Computed values

At the r²SCAN with semicore states level, an In atom (bonded to 6 O at 2.05 to 2.56 Å) in amorphous In-Ga oxide (In:Ga = 2:1) (defect-free, quenched sample 5) (remark: such values missed their lab check, which had only other elements; a learned potential made the glass) shows a ¹¹⁵In quadrupolar coupling constant C_Q of 263 MHz.
At the LAK on r²SCAN geometries level, an In atom (bonded to 6 O at 2.13 to 2.30 Å) in a-InZnO (In:Zn = 2:1) (sample 5, generated by quenching, no defect introduced) (remark: such values missed their lab check, which had only other elements; a learned potential made the glass) shows a ¹¹⁵In quadrupolar coupling constant C_Q of -109 MHz.